Computed values

rev-vdW-DF2 gives Ti(NH3)I4 adsorbed on the N/Ti-terminated TiN(100) surface a sum of net atomic Bader charges over the adsorbate of -0.72 e, a Δφ on adsorption at 1.07 nm² per adsorbate of 0.47 eV and a highest-frequency harmonic mode of the adsorbate of 3458 cm-1.